Within r2SCAN meta-GGA, Mg3MoN4 (Pmn21) is found to have a ΔE(VB1–VB2) of 0.00 eV.
Within r2SCAN meta-GGA, ThK2F6 (#71) is found to have a ΔE(VB1–VB2) of 0.00 eV.
AgScZrS4 (Imma) was studied in r2SCAN meta-GGA, where its ΔE(VB1–VB2) equals 0.00 eV.
Ba5SiSb2 (#62) was studied in r²SCAN+rVV10, where its ΔE(VB1–VB2) equals 0.00 eV.
δ-YPS (#62) was studied in r2SCAN meta-GGA, where its ΔE(VB1–VB2) equals 0.00 eV.
HfZr2Se6 (P-3m1) was studied in r²SCAN+rVV10, where its ΔE(VB1–VB2) equals 0.00 eV.
C20H32O6 (C2) was studied in r²SCAN+rVV10, where its ΔE(VB1–VB2) equals 0.01 eV.
Within r2SCAN meta-GGA, half-Heusler SnNiTh is found to have a ΔE(VB1–VB2) of 0.00 eV.